Calculated properties

At the DFT (PBEsol) level, Ga$_3$PAs$_2$ (Imm2, No. 44) shows a G$_{VRH}$ of 46.44 GPa, an E$_{VRH}$ of 115.3 GPa, a VRH Poisson's ratio of 0.241, a Vickers hardness H$_V$ from an empirical formula of 7.013 GPa and a polycrystalline longitudinal elastic wave velocity v$_l$ of 5.242 km/s.

At the rigid-ion Morse (force field) level, Zn2NiO3 (P-3m1) shows a G$_{VRH}$ of 114.5 GPa, an E$_{VRH}$ of 286.5 GPa, a second-order elastic constant C$_{11}$ of 347.8 GPa, a second-order elastic constant C$_{12}$ of 116.4 GPa, a second-order elastic constant C$_{13}$ of 110.9 GPa and a second-order elastic constant C$_{33}$ of 353.4 GPa.

According to DFT (PBE), Cd$_2$ZnTe$_3$ (I-4m2, No. 119) has a G$_{VRH}$ of 16.01 GPa, an E$_{VRH}$ of 42.16 GPa, a second-order elastic constant C$_{11}$ of 63.37 GPa, a second-order elastic constant C$_{12}$ of 19.47 GPa and a second-order elastic constant C$_{13}$ of 31.57 GPa.

According to PET-OMAD-S (machine-learned potential), 2H-AgGaO$_2$ has a G$_{VRH}$ of 45.59 GPa, an E$_{VRH}$ of 124.0 GPa, a second-order elastic constant C$_{11}$ of 232.7 GPa, a second-order elastic constant C$_{12}$ of 84.98 GPa, a second-order elastic constant C$_{13}$ of 77.97 GPa and a second-order elastic constant C$_{33}$ of 418.6 GPa.

According to DFT (PBEsol), Ba3GeSe4 (Pm-3m) has a G$_{VRH}$ of 22.05 GPa, an E$_{VRH}$ of 56.52 GPa, a second-order elastic constant C$_{11}$ of 102.0 GPa, a second-order elastic constant C$_{12}$ of 13.81 GPa and a second-order elastic constant C$_{44}$ of 13.32 GPa.

At the DFT (PBEsol) level, cubic Ba$_2$YTaO$_6$ shows a G$_{VRH}$ of 84.59 GPa, an E$_{VRH}$ of 213.8 GPa, a second-order elastic constant C$_{11}$ of 308.1 GPa, a second-order elastic constant C$_{12}$ of 72.48 GPa and a second-order elastic constant C$_{44}$ of 67.60 GPa.

According to MACE-MPA-0 (machine-learned potential), BaSrZr$_2$O$_6$ (Fm-3m, No. 225) has a G$_{VRH}$ of 86.70 GPa, an E$_{VRH}$ of 218.8 GPa, a second-order elastic constant C$_{11}$ of 299.8 GPa, a second-order elastic constant C$_{12}$ of 79.80 GPa, a second-order elastic constant C$_{44}$ of 73.89 GPa and a VRH Poisson's ratio of 0.262.

According to Stillinger-Weber (force field), Cd4Zn2SeS5 (P3m1) has a G$_{VRH}$ of 37.53 GPa, an E$_{VRH}$ of 95.91 GPa, a second-order elastic constant C$_{11}$ of 127.5 GPa, a second-order elastic constant C$_{12}$ of 45.07 GPa, a second-order elastic constant C$_{13}$ of 43.17 GPa and a second-order elastic constant C$_{33}$ of 129.0 GPa.